DFT results

LAK with a full core hole on r²SCAN geometries gives an O atom (neighbours Ga at 1.82 Å (which has 4 O), Zn at 1.89 Å (3 O), In at 2.23 Å (6 O); 2.67 Å from the defect) at an O vacancy (charge 0; the missing O was bonded to 1 Ga and 2 Zn; nearest metals Zn at 1.5 Å, Ga at 1.7 Å, Zn at 1.9 Å, Zn at 3.2 Å and Zn at 3.5 Å) in InGaZnO4 quenched into the amorphous state at 3 K ps⁻¹ (broadened by 1 eV, energy scale aligned to the experimental peak of ZnO) (remark: not checked against measurements; a learned potential made the glass) a maximum cross-section σ_max of the 1st of 4 O K-edge absorption peaks of 1.12 Mb, an O K-edge XAS peak cross-section (peak 2 of 4) of 0.57 Mb, an O K-edge absorption cross section at the 3rd of 4 peaks of 0.56 Mb and an oxygen K-edge X-ray absorption cross section at peak 4 of 4 of 0.44 Mb.